DFT results

compound  case  method  remark  result
ZrO₂ glass  reaction Zr-O + H2O → Zr-OH + H-O of one molecule with one Zr-O bond, scission of a representative 2.05 Å bond, with 6 O around the attacked zirconium and 3 Zr around the leaving oxygen, whose other bonds lie 99° and 125° from it  transition-state theory on r2SCAN+rVV10  not checked against measurements; a learned potential made the glass; other bonds change too; may be several orders of magnitude too high; the search is unsure in glasses with a metal; the attacked bond doesn't fully break; no tunnelling or back reaction  log10(r/s⁻¹) for the per-bond rate r at 25 °C and an equilibrium gas pressure of 1 bar -25.7
non-crystalline In–Ga–Zn oxide with [In]:[Ga]:[Zn] = 4:1:1  O atom (bonded to 2 In and 2 Zn; 3.72 Å from the defect) at interstitial H (charge +1; as a hydroxyl; nearest metals In at 2.6 Å, Zn at 2.6 Å, In at 2.7 Å, In at 2.8 Å and Ga at 3.2 Å)  r2SCAN  such values missed their lab check; a learned potential made the glass  NQCC C_Q for ¹⁷O -2.01 MHz; asymmetry ηQ of the quadrupole coupling tensor 0.76
ZnO:Al (P63mc, [Al] = 2.6×10²¹ cm⁻³, 6.25% of Zn sites)  periodic dopants in charge state q = 0, undoped lattice parameters from r2SCAN, w/o SOC  TASK on r2SCAN geometries  not checked against measurements  cell volume times rms matrix element of the dopant potential between conduction states separated by 0.60 Å⁻¹ and lying 1.05 eV from the band edge 16 eV Å³
sinoite (N₂OSi₂)  pair made of substitutional C on the N site and substitutional C on the N site (C(N)–C(N)), charge +2, C1 symmetry, atom: one of the defect's two C, with 1 C and 3 Si as neighbours  r2SCAN  the structure may be metastable in r2SCAN  largest eigenvalue of the on-site force-constant matrix (all other atoms held fixed) 42.5 eV/Å²; middle eigenvalue of the on-site force-constant matrix with all other atoms held fixed 23.5 eV/Å²; on-site IFC (softest axis, other atoms fixed) 11.5 eV/Å²
an adlayer of acac on Ni/Si-terminated NiSi(010) (axes b < a < c)  1.73 nm² cell, acac: acetylacetonate  optB88-vdW//rev-vdW-DF2  not checked against measurements; a forced packing, past saturation  E_f/adsorbate (mean) at 4.0 per nm², gas references CH₄, H₂O and H₂ 3.78 eV; E_f/adsorbate (mean) at 4.6 per nm², gas references CH₄, H₂O and H₂ 4.16 eV
t-HfO₂ (112) slab in vacuum (P42/nmc, 8 cation layers)  indexed with a = 3.6 Å, b = 3.6 Å, c = 5.2 Å, coverage of 4 H₂O per 36 Å² on each surface  PBEsol on r2SCAN+rVV10 geometries  not checked against measurements; it may have no barrier to the lower form; some molecules are loosely bound and turn easily; sensitive to the arrangement of H; only metastable  absolute value of the vacuum-level discontinuity across the film 0.00 eV
gas-phase dissociation CoCp(NH3) → CoCp + NH3  -  PBE0-D3(BJ)//ωB97X-D3(BJ)  not checked against measurements  bond strength (BDE, 0 K) 1.31 eV
thermal ALD of Rh on Rh(111) from Rh(CH2CHCHCH2)Cp, then H2O2  doses: 10 Pa for 2 s then 100 Pa for 10 s, with 5 s purges  a mean-field microkinetic model on r2SCAN+rVV10//rev-vdW-DF2 (worse than guessing on published processes)  this model missed its lab check; depends on steps whose barriers are unknown; the precursor already loosens a ligand as it lands; the model has no sink for the precursor's carbon, so any that stays limits growth; the slab's lower magnetic state isn't used; self-limited growth, with solid C favoured  net areal density of Rh atoms added per cycle at 200 °C 0.98 atoms/nm²
gaseous dmp  name: 3-dimethylaminopropyl radical  ωB97M-V//ωB97X-D3(BJ)  not checked against measurements  first vertical ionization energy 7.97 eV; AIE (cation rearranges) 4.93 eV; VDE of the anion 0.49 eV
interstitial oxygen in low-density amorphous InGaZnO₄ (5.53 g/cm³)  charge 0, as a peroxide ion, with O bonded to Ga at 1.99 Å, Zn at 2.10 Å, Zn at 2.43 Å, and O bonded to Zn at 1.98 Å, Zn at 2.01 Å  r2SCAN  a learned potential made the glass  O–O bond length 1.487 Å; highest harmonic vibrational frequency of the defect atoms (host fixed) 843 1/cm; mean Bader atomic charge QB of the specified O atoms -0.70 e
HfCl₄ adsorbed on low-cristobalite SiO₂(101) with a surface OCH₃ density of 4.9 nm⁻²  undissociated, 0.61 molecules/nm²  r2SCAN+rVV10  distant slab atoms move, so it may depend on the cell's size  shortest Hf_ads–O_surf bond distance 2.28 Å; largest change in hafnium-chlorine bond length on adsorption 0.102 Å
rutile-type TiO₂  (101) film strained 25% of the way to the lattice of MoO2, space group P1, the ideal rutile cell's axes, single domain at 0 K and fixed strain  PBEsol  the same calculation in r2SCAN+rVV10 missed its lab check; its symmetry isn't settled; undoped rutile TiO2 comes out much too soft  static relative permittivity εr (lowest principal value) 182; second-largest principal static dielectric constant 216; static dielectric constant εs (largest principal component) 660